According to r2SCAN, Sr<sub>2</sub>Ca<sub>2</sub>Pd<sub>3</sub> in C2/m has a G of 13.5 GPa, an elastic modulus of 36.0 GPa, a Poisson's ratio (μ) of 0.33, a theoretical density of 5.05 g/cm^3, a B of 30.6 GPa and a universal anisotropy factor A<sub>U</sub> of 3.5.

According to r2SCAN, Ag<sub>2</sub>Zn in I4/mmm has a G of 26.5 GPa, an elastic modulus of 73.4 GPa, a Poisson's ratio (μ) of 0.38, a theoretical density of 9.64 g/cm^3, a B of 105 GPa and a universal anisotropy factor A<sub>U</sub> of 4.0.

At the r2SCAN level, CaTa2O6 in P-31m shows a G of 55.4 GPa, an elastic modulus of 143 GPa, a Poisson's ratio (μ) of 0.29, a theoretical density of 6.91 g/cm^3, a B of 97.8 GPa and a universal anisotropy factor A<sub>U</sub> of 1.2.

At the r2SCAN level, Ba<sub>2</sub>Ag<sub>5</sub>Zn<sub>3</sub> in P-4m2 shows a G of 13.9 GPa, an elastic modulus of 38.3 GPa, a Poisson's ratio (μ) of 0.38, a theoretical density of 7.11 g/cm^3, a B of 51.4 GPa and a universal anisotropy factor A<sub>U</sub> of 1.7.

At the r2SCAN level, Zr<sub>5</sub>Rh<sub>4</sub>Pd in P4/mmm shows a G of 25.1 GPa, an elastic modulus of 71.6 GPa, a Poisson's ratio (μ) of 0.43, a theoretical density of 9.06 g/cm^3, a B of 169 GPa and a universal anisotropy factor A<sub>U</sub> of 4.3.

According to r2SCAN, ScZr<sub>2</sub>Rh<sub>9</sub> in P4/mmm has a G of 109 GPa, an elastic modulus of 281 GPa, a Poisson's ratio (μ) of 0.29, a theoretical density of 10.6 g/cm^3, a B of 221 GPa and a universal anisotropy factor A<sub>U</sub> of 0.54.

At the r2SCAN level, Ca<sub>2</sub>Ag<sub>3</sub>InGa<sub>4</sub> in P-4m2 shows a G of 21.3 GPa, an elastic modulus of 57.7 GPa, a Poisson's ratio (μ) of 0.35, a theoretical density of 6.28 g/cm^3, a B of 64.2 GPa and a universal anisotropy factor A<sub>U</sub> of 0.16.

At the r2SCAN+rVV10 level, BaTeSe<sub>3</sub> in P2<sub>1</sub>/c shows a G of 14.9 GPa, an elastic modulus of 38.4 GPa, a Poisson's ratio (μ) of 0.29, a theoretical density of 5.53 g/cm^3, a B of 30.6 GPa and a universal anisotropy factor A<sub>U</sub> of 0.92.

At the r2SCAN+rVV10 level, C<sub>8</sub>H<sub>10</sub>Br<sub>2</sub>MnN<sub>4</sub>O<sub>2</sub> in C2/c shows a G of 6.0 GPa, an elastic modulus of 16.2 GPa, a Poisson's ratio (μ) of 0.34, a theoretical density of 2.26 g/cm^3, a B of 17.3 GPa and a universal anisotropy factor A<sub>U</sub> of 1.1.

At the r2SCAN level, Pd<sub>5</sub>CdAs in P4/mmm shows a G of 51.6 GPa, an elastic modulus of 139 GPa, a Poisson's ratio (μ) of 0.35, a theoretical density of 10.6 g/cm^3, a B of 154 GPa and a universal anisotropy factor A<sub>U</sub> of 0.40.

According to r2SCAN+rVV10, CrSbS3 in Pnma has a G of 32.5 GPa, an elastic modulus of 79.9 GPa, a Poisson's ratio (μ) of 0.23, a theoretical density of 4.41 g/cm^3, a B of 46.9 GPa and a universal anisotropy factor A<sub>U</sub> of 0.70.

At the r2SCAN+U level, Sr<sub>8</sub>V<sub>6</sub>O<sub>19</sub> in C2 shows a G of 80.4 GPa, an elastic modulus of 203 GPa, a Poisson's ratio (μ) of 0.26, a theoretical density of 5.15 g/cm^3, a B of 141 GPa and a universal anisotropy factor A<sub>U</sub> of 0.07.